Simulation summary

compound & case & functional & remark & result \\
\hline
a-Al$_{2}$O$_{3}$/a-InGa$_{3}$Zn$_{2}$O$_{8}$ stack & O atom (bonded to 1 H at 0.96 Å, 1 Ga at 1.95 Å and 1 Zn at 2.06 Å; bonded to the added H; 1.6 Å into the amorphous InGa3Zn2O8 from the interface) at an O vacancy with added 2 H (charge +2; 0.9 Å into the amorphous InGa3Zn2O8 from the interface) in a stack & PBEsol ΔSCF on HSE06 geometries & atoms' shifts narrowly missed their lab check; one small model of the interface; includes a wider rearrangement of the stack & O 1s BE shift (reference: mean peak position inside the amorphous InGa$_{3}$Zn$_{2}$O$_{8}$, defect absent) 1.40 eV; O 1s binding energy shift due to initial-state effects, relative to the line averaged over the interior of the amorphous InGa$_{3}$Zn$_{2}$O$_{8}$ before the defect is introduced 0.61 eV; screening contribution to the O 1s binding-energy shift with respect to the average inside the a-InGa$_{3}$Zn$_{2}$O$_{8}$ without the defect 0.79 eV \\
amorphous InGaZnO$_{4}$ (a-InGaZnO$_{4}$) & O atom (of a hydroxyl; neighbours Zn at 1.91 Å (which has 4 O), Ga at 2.13 Å (5 O), In at 2.31 Å (6 O); H at 0.979 Å; 0.98 Å from the defect) at interstitial H (charge +1; as a hydroxyl; nearest metals Zn at 2.2 Å, In at 2.5 Å, In at 2.6 Å, Ga at 2.6 Å and In at 2.7 Å) & HSE06 ΔSCF on r²SCAN geometries & a learned potential made the glass; without the cell's charged background, about 0.2 eV higher per unit of positive charge & O 1s core-level shift (CLS) from the mean O binding energy in the pristine film 1.98 eV \\